Calculated properties

compound; symmetry; system; functional; remark; result
Pd3 V2; I4/mmm; -; PET-MAD-S 1.6 (machine-learned potential); -; "shear modulus (Hill average) 80.65 GPa; Young's modulus (Hill average) 211.1 GPa; elastic constant C11 327.9 GPa; elastic constant C12 66.76 GPa; elastic constant C13 149.3 GPa; elastic constant C33 269.3 GPa"
Mg1 Ni8; I4/mmm; -; DFT (r2SCAN); -; volume 11 Å³ per atom
Al6 Ni1 Ti1; C2/m; at a pressure of 10 GPa; DFT (LDA); -; volume 13 Å³ per atom
Cu1 F6 Gd1; R-3m; constrained to the LaCuF6 lattice; MS-PBEl; doubtful; mean electron effective mass 1.15 electron masses
HfZr4Hg; P4/mmm; -; hybrid DFT (HSE06); doubtful: it includes the strain energy of another functional's geometry; formation energy 0.0 eV per atom
C4H8N2OS; P2_1/c; at a pressure of 2 GPa; r2SCAN+D3(BJ); -; calculated band gap 3.1 eV
Bi2 Cd1 O4; C2/m; -; hybrid DFT (HSE06); -; calculated band gap 2.6 eV
As2 S3 Sb2 Te3; P2/m; -; r2SCAN+D3(BJ); -; mean distance from the As site to its 6 nearest neighbours 2.758 Å
PbMgS2; P3m1; at 8 GPa; GLLB-SC; -; hole mass (harmonic mean over directions) 0.579 m_e
Al2 Ru1; Fm-3m; -; HSE12s; -; volume 16 Å³ per atom
Cu1 Ge6 Pt3; R-3m; +2% strain applied along the [0001] axis; MACE-MPA-0 (machine-learned potential); -; volume 18 Å³ per atom
Bi2 Sb1 Se4; Imma; -; PET-OMat-S (machine-learned potential); -; volume 30 Å³ per atom
Al1 As3 Ga4 P2; Imm2; (010)-plane biaxial strain: +2.4%; PET-MAD-S 1.6 (machine-learned potential); -; volume 23 Å³ per atom
N5 Ti1 Y4; I4/m; -; DFT (r2SCAN); -; volume 14 Å³ per atom
Cd4ZnO5; I4; -; MACE-MPA-0 (machine-learned potential); without LO-TO splitting; highest zone-center phonon frequency 407 cm⁻¹
Co2 Fe3 Mn2 Pt1; C2/m; +3.6% strain along [001], no Poisson relaxation; DFT-PBEsol; -; "mean distance to the nearest neighbour 2.523 Å; shortest distance from Mn to its first shell of neighbours 2.523 Å; longest distance from Mn to its first shell of neighbours 2.528 Å"